Computed values

Task: estimate the DFT (r2SCAN) result for AuScW2N4 [R-3m].
Answer: V/N 11 A^3/atom

Task: estimate the r2SCAN+rVV10 result for cubic double perovskite Ba₂YBiO₆.
Answer: modulus of elasticity in shear 78 GPa and Young's modulus E 196 GPa